Simulation summary

amorphous 1:3:6 indium-gallium-zinc oxide, O atom (bonded to 1 Ga and 2 Zn; to 1 Ga and 3 Zn without the defect; 2.84 Å from the defect) at an O vacancy (charge +2; the missing O was bonded to 2 Ga and 2 Zn; nearest metals Zn at 2.4 Å, Ga at 2.4 Å, Zn at 2.5 Å, Ga at 3.0 Å and Zn at 3.1 Å)
functional: r2SCAN
remark: not checked against measurements; a learned potential made the glass; without the cell's charged background, about 0.2 eV higher per unit of positive charge; with the core hole its sign may differ
initial-state O 1s binding energy relative to the average for oxygen in the defect-free film: 0.58 eV
O 1s binding energy shift in the initial-state approximation, relative to the same atom without the defect: 0.59 eV

complex of one oxygen vacancy and 2 hydrogen atoms near the a-HfO2/a-InGa3Zn2O8 interface, 2.0 angstroms inside the HfO2 (amorphous) from interface 1
functional: r2SCAN
remark: one site in one model; includes a wider rearrangement of the stack; a lower structure may be missing; the passivant doesn't stay bonded at the defect; not checked against measurements
total energy gain from adding 2 free H atoms, with the Fermi level at the top of the valence band of amorphous InGa3Zn2O8: 9.48 eV
energy released on binding 2 free H atoms, for EF at mid-gap of amorphous InGa3Zn2O8: 7.77 eV
binding energy of 2 H relative to free atoms (positive = bound), with the Fermi level at the conduction band minimum of amorphous InGa3Zn2O8: 6.06 eV

monoclinic (P21/c) Hf0.5Zr0.5O2 with Al on 6.25% of the cation sites and compensating vacancies on 1.56% of the O sites, clamped to the polar phase's (001) plane at -3% biaxial strain, in its own lowest orientation, one quasi-random Hf15Zr15Al2O63 cell
functional: r2SCAN+rVV10
remark: not checked against measurements
mean static k value at fixed strain: 17.6
clamped out-of-plane static dielectric constant with the long axis normal to the film and the 2-fold axis in-plane: 15.2
average high-frequency dielectric constant ε∞: 4.67
lowest eigenvalue of the clamped static dielectric tensor: 14.7
intermediate principal static dielectric constant (strain-clamped): 18.3
greatest principal value of the static relative permittivity tensor at zero strain change: 19.7

CH3CH2CH adsorbed on Si/Ti-terminated C54-TiSi2(131) (axes a < b < c)
functional: RPBE//rev-vdW-DF2
remark: the same calculation in rev-vdW-DF2 missed its lab check
E_f (vs. CH4(g), H2(g)): 2.42 eV

initially clean asymmetric-dimer Si(100)-p(2×2) with F added to a coverage of 13.5 × 10¹⁴ atoms/cm², recoil ejection of F from the surface, 7.563 eV F recoil perpendicular to and away from the surface, outermost site, 1 F–Si surface bond, cell area 1.18 nm², 0 K, one run
functional: r2SCAN molecular dynamics
site-projected magnetic moment of the F (atomic spheres) at 6.35 fs: 0.00 μB
site-projected magnetic moment of the F (atomic spheres) at 13.66 fs: 0.00 μB
site-projected magnetic moment of the F (atomic spheres) at 22.48 fs: 0.00 μB
site-projected magnetic moment of the F (atomic spheres) at 33.31 fs: 0.43 μB
site-projected magnetic moment of the F (atomic spheres) at 46.34 fs: 0.54 μB
site-projected magnetic moment of the F (atomic spheres) at 61.37 fs: 0.58 μB

bare Pnma-NiSi(010) (shortest cell edge along b), surface Si atom (bonded to 4 Ni and Si, and to P of the adsorbate; 0.1 Å above the adsorbate-free surface's top heavy atom; one of 2 alike) beside reacted PH3 (split into PH2 (on Si) and H (on Si)), surface coverage 0.89 nm⁻²
functional: RPBE ΔSCF on r2SCAN+rVV10 geometries
remark: its lab check passed, but had no case like this; the thin slab distorts; the surface is metastable, as it has a lower form; other products may be lower
Si 2p3/2 core-level binding energy relative to EF (calibrated against one experimental peak): 99.57 eV
ΔBE(Si 2p3/2) vs. the substrate peak: -0.11 eV

a-InGaO (In:Ga = 1:1), O atom (neighbours Ga at 1.86 Å (which has 3 O), Ga at 1.94 Å (5 O), In at 2.07 Å (7 O); 3.32 Å from the defect) at an O vacancy (charge 0; the missing O was bonded to 1 In and 2 Ga; nearest metals Ga at 1.6 Å, In at 1.6 Å, Ga at 2.7 Å, Ga at 3.0 Å and In at 3.2 Å)
functional: HSE06 ΔSCF on r2SCAN geometries
remark: not checked against measurements; a learned potential made the glass
O 1s XPS binding energy shift vs. the mean over O atoms in the defect-free film: -0.94 eV

anatase TiO2 (I41/amd), F on O's site next to interstitial H, charge +2, atom: O with 1 H at 0.98 Å and 3 Ti at 2.08 to 2.19 Å, 1.0 Å from the defect
functional: HSE06 ΔSCF on r2SCAN geometries
remark: such values missed their lab check
O 1s core-level binding energy shift from the defect-free crystal: 1.95 eV

gaseous MoO2Cl(NMe2), name: chloro(dimethylamido)dioxomolybdenum
functional: ωB97M-V without VV10//ωB97X-D3(BJ)
remark: not checked against measurements
mean static electronic polarisability: 14.1 Å³

clean Si(001)-2×1, reaction H2O(g) → OH* + H* (dissociative adsorption) at the two atoms of one dimer (bare Ge and bare Ge), 2.36 nm² cell
functional: transition-state theory on r2SCAN+rVV10
remark: this method missed its lab check on barriers
lg(r/s⁻¹) per free surface site, gas → TS, 1 Torr, 400 °C: 1.7
lg(r/s⁻¹) per free surface site, gas → TS, 1 Torr, 600 °C: 1.8
lg(r/s⁻¹) per free surface site, gas → TS, 1 Torr, 800 °C: 2.0
lg(r/s⁻¹) per free surface site, gas → TS, 1 Torr, 1000 °C: 2.1

Si3N4, recoiling N atom, β-Si3N4 structure, on a threefold axis, bonded to 3 Si, 182-atom cell at 0 K, kicked along [-0.73 0.22 0.51 1], 40° from pointing at a bonded neighbour, on a line that passes 0.4 Å from the Si atom 4.3 Å ahead, one trajectory after a recoil of 15.7 eV
functional: PBEsol on r2SCAN geometries
remark: not checked against measurements
maximum potential energy along the trajectory relative to the perfect crystal: 11.93 eV

a-InGaO (In:Ga = 3:1), O atom (bonded to 4 In at 2.14 to 2.40 Å), pristine, quenched model 4
functional: r2SCAN
remark: such values missed their lab check; a learned potential made the glass
¹⁷O quadrupole coupling constant (C_Q): 3.38 MHz
electric field gradient asymmetry parameter: 0.03